DFT results

| formula | system | method | result | expt. |
|---|---|---|---|---|
| orthorhombic TiBaO₃ | - | hybrid DFT (HSE06) | theoretical lowest direct band-gap energy E_dir 3.770 eV | TiBaO3 (tetragonal, P4mm): smallest direct gap = 3.13 eV (single crystal, 298 K, from k^2 extrapolation, optical absorption edge) |
| ZrHfS₄ | nanosheet, both in-plane lattice constants changed by +1.5% | hybrid DFT (HSE06) | electron affinity χ 4.92 eV | - |